compound; space group; functional; hole effective mass (harmonic mean over directions) [m₀]
Hg2Zn4S5Se; R3m, #160; r2SCAN+D3(BJ)+SOC; 0.478